Computed values

When Nb$_5$Si$_3$B (space group #193) is calculated with DFT (r2SCAN), the density is 6.99 g/cm3, the decomposition energy ΔE$_d$ (compound minus competing phases) is -6 meV atom⁻¹, the E$_{coh}$ per atom is 6.57 eV/atom and the Fermi-level density of states is 0.46 per eV per atom.
We ran r²SCAN+U on Ni4TiO6 (space group Fddd) and found that its density is 5.79 g/cm3 and its decomposition energy ΔE$_d$ (compound minus competing phases) is 68 meV atom⁻¹.
When Ir$_8$Pt$_3$Hg$_3$CdGa$_3$Al$_6$ (space group #25) is calculated with DFT (r2SCAN), the density is 14.63 g/cm3, the E$_{coh}$ per atom is 5.11 eV/atom and the Fermi-level density of states is 0.228 per eV per atom.
We ran DFT (r2SCAN) on beta-Nb$_2$C and found that its density is 7.80 g/cm3, its decomposition energy ΔE$_d$ (compound minus competing phases) is 21 meV atom⁻¹, its E$_{coh}$ per atom is 7.40 eV/atom and its Fermi-level density of states is 0.37 per eV per atom. In experiments on Nb2C (hexagonal close-packed L'3, P63/mmc), the density is 7.796 g/cm³ (x-ray). In experiments on Nb2C (hexagonal, P63/mmc), the cohesive energy is 8.1 eV per atom (atomization energy from thermochemical data at 298 K).
We ran r²SCAN+rVV10 on La$_{23}$EuCu$_{23}$ZnBi$_{32}$ (space group #1) and found that its density is 9.51 g/cm3 and its E$_{coh}$ per atom is 4.25 eV/atom.
When TiSiP (space group P4/nmm) is calculated with DFT (r2SCAN), the density is 4.02 g/cm3, the E$_{coh}$ per atom is 4.95 eV/atom and the Fermi-level density of states is 0.33 per eV per atom.
We ran DFT (r2SCAN) on the titanium chromium silicide Ti$_3$Cr$_2$Si$_3$ (space group #63) and found that its density is 4.65 g/cm3, its decomposition energy ΔE$_d$ (compound minus competing phases) is 125 meV atom⁻¹, its E$_{coh}$ per atom is 4.87 eV/atom and its Fermi-level density of states is 0.48 per eV per atom.
We ran r²SCAN+rVV10 on Sn$_3$(SO$_4$)$_2$(SeO$_4$)$_4$ (space group #14) and found that its density is 4.28 g/cm3, its decomposition energy ΔE$_d$ (compound minus competing phases) is 43 meV atom⁻¹ and its E$_{coh}$ per atom is 4.01 eV/atom.